First-principles data

trigonal AgScPt2Ga2 (space group P-3m1, #164)
functional: PET-MAD-S 1.6 (machine-learned potential)
lowest optical phonon at the zone centre (negative if imaginary): 44.25 cm⁻¹